Computed values

Calculations on cubic BaNbO₃(100) on top of cubic TaN(100) with r2SCAN+rVV10 yield a W_sep of 2.01 J/m^2, a minimum interfacial distance of 2.09 angstrom and a ΔΦ (BaNbO₃ relative to TaN) of -0.629 eV.
Calculations on Imm2 Cu2SnTe3(010) on P-43m Cu3TaS4(110) with r2SCAN+rVV10 (remark: this method failed a lab check: work of separation) yield a W_sep of 0.605 J/m^2.